DFT results

Task: estimate the MACE-MPA-0 (machine-learned potential) result for AlGa2B2As5 (#44) (remark: without LO-TO splitting).
Answer: highest Γ-point phonon frequency 425 cm⁻¹

Q: What does PBEsol give for Ag2Au6Mn (#12) (remark: without LO-TO splitting)?
A: The highest Γ-point phonon frequency is 167 cm⁻¹.

Task: estimate the MACE-MPA-0 (machine-learned potential) result for CuSrSe2 (#63) (remark: without LO-TO splitting).
Answer: highest Γ-point phonon frequency 262 cm⁻¹

Q: What does MACE-MPA-0 (machine-learned potential) give for NiW7 (#139) (remark: without LO-TO splitting)?
A: The highest Γ-point phonon frequency is 174 cm⁻¹.

Task: estimate the r2SCAN result for Ga2AlAs3 (I-4m2) (+2.4% biaxial strain in the (001) plane) (remark: without LO-TO splitting).
Answer: highest Γ-point phonon frequency 367 cm⁻¹

Q: What does PBEsol give for TaMnNi6 (P4/mmm) (remark: without LO-TO splitting)?
A: The highest Γ-point phonon frequency is 275 cm⁻¹.

Q: What does PBEsol give for ordered AuIn0.5Ga0.5Te2 (#121) (remark: without LO-TO splitting)?
A: The highest Γ-point phonon frequency is 200 cm⁻¹.

Task: estimate the PET-MAD-S 1.6+D3(BJ) (machine-learned potential) result for CuSrSBr (#129) (remark: without LO-TO splitting).
Answer: highest Γ-point phonon frequency 200 cm⁻¹

Q: What does SevenNet-l3i5 (machine-learned potential) give for Pd5MnLi4 (#123) (remark: not the ground state; without LO-TO splitting)?
A: The highest Γ-point phonon frequency is 438 cm⁻¹.

Q: What does PBEsol give for Ni3Fe5 (#139) (remark: without LO-TO splitting)?
A: The highest Γ-point phonon frequency is 278 cm⁻¹.

Task: estimate the SevenNet-0 (machine-learned potential) result for RuCrV2N4 (#156) (remark: without LO-TO splitting).
Answer: highest Γ-point phonon frequency 632 cm⁻¹

Q: What does r²SCAN+D3(BJ) give for C3H5N5 (#14) (1 GPa) (remark: without LO-TO splitting)?
A: The highest Γ-point phonon frequency is 3266 cm⁻¹.

Q: What does PBEsol give for GaPd2Ba (#59) (remark: without LO-TO splitting)?
A: The highest Γ-point phonon frequency is 232 cm⁻¹.

Task: estimate the MACE-MPA-0 (machine-learned potential) result for ZrCa5BaO8 (#71) (remark: without LO-TO splitting).
Answer: highest Γ-point phonon frequency 569 cm⁻¹

Q: What does MACE-MPA-0 (machine-learned potential) give for Sr2Ni2SiGe5 (Amm2) (remark: without LO-TO splitting)?
A: The highest Γ-point phonon frequency is 289 cm⁻¹.

Q: What does MACE-MPA-0 (machine-learned potential) give for CuFe2Hf3 (#123) (remark: without LO-TO splitting)?
A: The highest Γ-point phonon frequency is 190 cm⁻¹.

Task: estimate the PET-OMAD-S (machine-learned potential) result for ThCr2Si2-type Pd2BaAs2 (3 GPa) (remark: without LO-TO splitting).
Answer: highest Γ-point phonon frequency 191 cm⁻¹

Task: estimate the SevenNet-l3i5 (machine-learned potential) result for Cd5BeO6 (#156) (remark: without LO-TO splitting).
Answer: highest Γ-point phonon frequency 912 cm⁻¹

Q: What does MACE-MPA-0 (machine-learned potential) give for SnNiCu (#189) (remark: without LO-TO splitting)?
A: The highest Γ-point phonon frequency is 206 cm⁻¹.

Q: What does PBEsol give for GaLiPdBa (#160) (remark: without LO-TO splitting)?
A: The highest Γ-point phonon frequency is 371 cm⁻¹.

Task: estimate the HSE06 result for TaTi4C5 (#87) (remark: without LO-TO splitting).
Answer: highest Γ-point phonon frequency 728 cm⁻¹

Task: estimate the PET-OMAD-S (machine-learned potential) result for ZnHg2S3 (#164) (remark: without LO-TO splitting).
Answer: highest Γ-point phonon frequency 253 cm⁻¹

Task: estimate the SevenNet-l3i5 (machine-learned potential) result for TaNb2 (Cmmm) (remark: without LO-TO splitting).
Answer: highest Γ-point phonon frequency 190 cm⁻¹

Task: estimate the MACE-MPA-0 (machine-learned potential) result for TaPb2AlO6 (#225) (remark: without LO-TO splitting).
Answer: highest Γ-point phonon frequency 766 cm⁻¹